First-principles data

crystal, case, functional, remark, "CN_eff (cation layer 3 from the surface, two-face average)"
"substrate-free HfO₂ film 8 cation layers thick, cut parallel to the (100) plane of the tetragonal P42/nmc crystal", "orientation given for a 3.6 × 3.6 × 5.2 Å bulk cell, each surface with 1 NH in place of 1 O per 37 Å²", r2SCAN+rVV10, not checked against measurements; it may have no barrier to the lower form; only metastable, 7.2